DFT-r2SCAN predicts that InAl3N3Sb (Cm) has a density of electronic states g(E) within roughly 0.2 eV on either side of the Fermi level of 0.191 states/eV per atom.
MS-PBEl gives Zr3VCN3 (P4/mmm) (remark: not the ground state) a net spin moment of 0.24 μ_B/atom.
PET-OMAD-S (machine-learned potential) predicts that Li2Al2SeS3 (Amm2) (ordered P1 structure with 50% unlike-atom pairs) has an average volume per atom of 20.3 Å3/atom.
MS0 predicts that AsS2 (P63/mmc) (remark: doubtful: it includes the strain energy of another functional's geometry) has an E − E(C2/m) of 432.2 meV/atom.
DFT-PBEsol gives ZrCuSn (Pnma) an E_form of -0.46 eV atom⁻¹.
DFT-r2SCAN predicts that ZnO (Pm-3m) has an E_form of -0.89 eV atom⁻¹. In the lab, ZnO (zincite, P63mc) shows a formation enthalpy of -348.3 kJ/mol (298 K).
DFT-r2SCAN predicts that Pr2Fe2O3Se2 (I4/mmm) (+1.5% biaxial strain in the (001) plane) has a density of electronic states g(E) within roughly 0.2 eV on either side of the Fermi level of 0.399 states/eV per atom, a spin polarization around the Fermi energy of -16.17 %, a highest spin magnetic moment among all atomic sites of 3.530 Bohr magnetons, a ΔE vs. the undeformed cell of 4.328 meV/atom and a mean in-plane stress (negative in compression) of 2.826 GPa.
PET-OMat-S (machine-learned potential) gives VMo2 (P-3m1) an E_form of -0.11 eV atom⁻¹.
DFT-PBEsol gives Cr6C5 (C2/m) (remark: without LO-TO splitting) a highest optical phonon frequency at Γ of 901 1/cm.
rev-vdW-DF2 predicts that Sr2TeCl2 (R-3m) has an average volume per atom of 33.5 Å3/atom.
mBEEF gives Mg3LaSc2 (P4/mmm) a calculated bandgap energy of 0.00 eV.
DFT-PBEsol gives Ti2W2C3 (R-3m) an E_form of -0.36 eV atom⁻¹.
PET-OMat-S (machine-learned potential) predicts that Mn2Mg5Ga (Pbam) has a B0 of 43 GPa.
r2SCAN+rVV10 gives SiSb4Se7 (P-3m1) (at the lattice parameters of SiBi4Se7) a shear modulus (VRH average) of 17.71 GPa, a Hill Young's modulus EH of 41.90 GPa, a C11 of 79.14 GPa, a C12 of 16.77 GPa and a C13 of 8.70 GPa.
DFT-PBEsol predicts that DyCuOSe (P4/nmm) (-0.75% biaxial strain in the (100) plane) has a net spin moment of 1.25 μ_B/atom.
DFT-PBEsol gives Y2PbC (P63/mmc) an average volume per atom of 22.3 Å3/atom.